First-principles data

Task: estimate the r2SCAN with HSE06 band edges result for a Zr-on-Sc substitution in double perovskite ScSr2SbO6 (#14) (growth conditions most conducive to defect formation).
Answer: formation energy ΔE_f with the Fermi level at the center of the bandgap -0.41 eV